rutile-type iron dioxide, (110) facet / r2SCAN / surface energy per unit area 0.45 J/m^2
ordered Sc0.2Al0.8N in Cmc21, No. 36, treated as non-magnetic / r2SCAN / volume per atom 11.1 A^3/atom
Ta3W2Sb in Pmm2 / r²SCAN+rVV10 / volume per atom 17.4 A^3/atom
PrFeO4 in P2/c, No. 13 / r2SCAN / volume per atom 12.3 A^3/atom